{"formula": "orthorhombic Sr2ScGaSe5", "sg": "Cmc2_1, no. 36", "xc": "r2SCAN+rVV10", "theoretical bandgap energy [eV]": 1.72}
{"formula": "orthorhombic cadmium telluride (CdTe)", "sg": "Pmmn, no. 59", "xc": "HSE06", "theoretical bandgap energy [eV]": 1.69, "observed": "CdTe (F-43m): band gap 1.56 eV (bulk)"}
{"formula": "triclinic C2H6AuO2PS2", "sg": "P-1, no. 2", "xc": "HSE06", "theoretical bandgap energy [eV]": 3.26}
{"formula": "monoclinic K3TbY2S6", "sg": "C2/m, no. 12", "xc": "HSE06", "remark": "4f levels left out", "theoretical bandgap energy [eV]": 3.25}